Calculated properties

| compound | symmetry | system | functional | remark | result |
|---|---|---|---|---|---|
| β-Si3N4(0001) surface terminated with 6.0 NH2 and 6.0 NH per nm² | - | band of the Si-N stretch of NH2 bonded to Hf and Si (the higher in wavenumber of 2 such; 3 modes per cell) at the reacting site after the step N-H* + HfBr4 → N-HfBr3* + HBr, computational cell 1.5 nm² in area | DFT (PBEsol) | not checked against measurements; the product may have lower forms | per-cell infrared absorption intensity for light polarized normal to the surface 73 km/mol |
| intermediate formed when WO(CH3)2F2 undergoes gas-phase ligand exchange with Al(CH3)3 to yield WO(CH3)3F and Al(CH3)2F | - | spin singlet, original and newly formed bonds coexisting | PW6B95-D3(BJ)//ωB97X-D3(BJ) (ωB97X-V for some structures) | not checked against measurements | enthalpy relative to the separated reactants at 298 K -102.6 kJ/mol |
| SiO2(101)-supported In_4 (α-cristobalite phase, 2.4 –OSiMe3 and 2.4 –OH per nm² of surface) | - | no reaction with the surface | HSE06+D3(BJ)//r2SCAN+rVV10 | the same calculation in r2SCAN+rVV10 missed its lab check; may include a change of the surface itself; an atom lies within the surface; the flat form isn't level | relative energy of the upright or heaped isomer with respect to the flat-lying isomer -0.31 eV |
| HfO2 | Pca21 | Si on Hf's site next to interstitial O, charge +1, spin 1/2, about C1 symmetry, nucleus: O with 1 O at 1.31 Å and 2 Hf at 2.25 to 2.26 Å, 1.31 Å from the atom with the most spin | DD-PBE0 on HSE06 geometries | the electron may be partly the host's own | isotropic ¹⁷O hyperfine constant A_iso -22.8 MHz; anisotropic ¹⁷O hyperfine coupling constant b (A∥ = a + 2b) -53.7 MHz; oxygen-17 quadrupole coupling constant (QCC) -15.3 MHz; Voronoi atomic spin population ρ 0.292 electrons |
| layered hexagonal (held flat) GaN with Zn on 8.33% of the cation sites and Ti on 8.33% of the cation sites | - | clamped to the wurtzite phase's (0001) plane at +2% biaxial strain, one quasi-random Ga40Zn4Ti4N48 cell | r2SCAN meta-GGA | not checked against measurements | lattice parameter a 3.267 Å; c-axis lattice constant 4.831 Å |
| CH3CHI adsorbed on Ir(111) precovered with 11.6 F per nm² | - | 1.03 nm² cell | rev-vdW-DF2 | this method missed its lab check on clean surfaces | formation energy (gas-phase references: CH4, HI, H2) -0.80 eV |
| Ge(100)-(2×1) + 1 H per dimer atom + 6.3 O/nm² | - | periodic surface cell, 1.28 nm² in area | HSE06//r2SCAN+rVV10 | a rebuilt layer, which a real surface needn't reach; r2SCAN+rVV10 missed its lab check on level shifts | surface-modification-induced change in vacuum level relative to the electrostatic potential at the slab center 0.80 eV |
| hexagonal La2O3 | - | N–Si defect pair (N_O–Si_La), charge +1, spin 1/2, on the O site with 6 La at a mean 2.73 Å, about Cs symmetry, nucleus: Si with 4 O at 1.65 to 1.68 Å, part of the defect, 3.62 Å from the atom with the most spin | r2SCAN on HSE06 geometries | this charge is never the stable one; the isotropic part lacks core polarization | isotropic hyperfine interaction with the ²⁹Si nucleus 0.91 MHz; anisotropic HF interaction constant b for ²⁹Si (defined by A∥ = a + 2b) -0.38 MHz |
| 4H-SiC | - | Ge–Ti defect pair (Ge_Si–Ti_Si), at the h site of Si and the k site of Si, spin moment 0 μB in charge state 0 and 1 μB in charge state -1 | HSE06 hybrid DFT | the pair isn't bound at some charges; such values missed their lab check | 0 K emission peak width (FWHM) for capture of a VBM hole by the -1 charge state 0.40 eV |
| polar orthorhombic (Pca21) HfO2 with Al on 3.12% of the cation sites, Y on 3.12% of the cation sites and compensating vacancies on 1.56% of the O sites | - | stress-free, one quasi-random Hf30AlYO63 cell, uniform polarization reversal with the polar and spacer layers swapping roles | DFT (PBEsol) | not checked against measurements | ΔE between final and initial polarization states, E_final − E_initial, with dopants kept on their original sites 21.0 meV per formula unit; half the switched polarization along c 48.0 μC/cm² |
| water-induced rupture of the Ge–Ge bond in the model germanium cluster GeH(GeH3)2-GeH3 with the aid of H3PO4 in aqueous medium | - | 3 additional explicit water molecules, 1 M etchant, direct pathway without adduct formation | ωB97M-V/SMD//B3LYP-D4 | this method missed its lab check; rough, as its top isn't a saddle; ωB97M-V's barriers for Ge and SiGe are far above those from measured etch rates | gas-phase electronic contribution to ΔG‡ at 25 °C 212.0 kJ/mol; continuum solvation contribution to the Gibbs energy of activation at 25 °C -77.2 kJ/mol; ZPE part of the Gibbs barrier (25 °C) -4.4 kJ/mol; thermal enthalpy correction to ΔG‡ (excluding ZPE) at 25 °C 4.0 kJ/mol; −TΔS‡ at 25 °C 47.0 kJ/mol |
| Si0.5Ge0.5(100)-(2×1), with one H on each dimer atom | - | etch step (*Ge)2(*SiH)Ge• + F2(g) → (*Ge)2(*SiH)GeF + F(g) (the dangling bond taking F from F2), 1.22 nm² cell | r2SCAN+rVV10 | one random arrangement of the alloy; other bonds change too | ZPE contribution to the overall reaction energy (reactants and products both separated) -0.01 eV |
| clean bixbyite-type Y2O3(111) | - | etch step (*Cl)2(*O)2(*OH)3YCl → the surface without it + YCl3(g) (YCl3 leaving; once the site has reacted with 3 HCl), simulation box with 1.94 nm² in-plane area | r2SCAN+rVV10 | not checked against measurements; it's only for a move to another site | ΔE to the adsorbed products, before desorption 1.70 eV |
| interstitial O near the interface of Hf0.5Zr0.5O2/SiO2 on Si(001) | - | 6.5 Å into the Si from interface 1, the upper (001) face of Si against SiO2, bonded to 2 Si at charge 0 | r2SCAN meta-GGA | one site in one model; shallow levels aren't counted | most stable charge state over the full Si bandgap 0.00 e |
| Si3N4 with an overlayer of SiO2 | - | Si atom (bonded to 2 O at 1.62 to 1.63 Å, 1 N at 1.73 Å and 1 Si at 2.38 Å; 1.4 Å from the defect's centre; 0.5 Å into the amorphous SiO2 from the interface) at an O vacancy (charge 0; 0.4 Å into the amorphous SiO2 from the interface) in a stack | PBEsol ΔSCF on HSE06 geometries | atoms' shifts narrowly missed their lab check; one small model of the interface; the frozen core made Si's shifts 12% too large in test molecules | EB(Si 2p, with defect) − EB(Si 2p, same atom without defect) -0.49 eV; initial-state part of the defect-induced Si 2p BE shift (same atom, with vs. without the defect) -0.06 eV; Si 2p ΔBE, final-state part (with defect minus without, same atom) -0.43 eV |
| rutile GeO2 | P4_2/mnm, tetragonal | Co interstitial, at the energy minimum of the migration path | DFT (PBEsol) | a rival form or path lies close; not checked against measurements | trace of the relaxation volume tensor for q = +3, EF at the VBM 15.4 Å^3; relaxation volume in charge state +3 with the Fermi level at the conduction band minimum 40.1 Å^3 |